{"formula": "TiCrSr2O6", "sg": "Cmmm", "xc": "r²SCAN+U", "formation energy [eV per atom]": -3.04}
{"formula": "TiGa2ZnO6", "sg": "C2/m", "xc": "DFT (r2SCAN)", "magnetic moment [μB per atom]": 0.00}
{"formula": "Ca2K2NClF2", "sg": "R-3m", "xc": "DFT (r2SCAN)", "volume [Å³ per atom]": 18.8}
{"formula": "D03 Ta3W", "sg": "Fm-3m", "xc": "DFT (r2SCAN)", "formation energy [eV per atom]": -0.04}